Computed values

With GGA-PBEsol, we obtain for the band of the antisymmetric C-H stretch of CH3 bonded to N (the higher in wavenumber of 2 such; 5 modes per cell) at the reacting site after the step O-SiMe3* + Sn(NMe2)4 → O-Sn(NMe2)3* + SiMe3(NMe2) (earlier: SiMe3(NMe2) binds at O-H and loses NMe2 as HNMe2) on Q³ α-cristobalite SiO₂(101) surface (4.9 SiOH nm⁻²) (simulation cell of 1.6 nm²) (remark: not checked against measurements; the product may have lower forms; rough, from few k-points) an IIR per cell (in-plane, x + y) of 34 km/mol.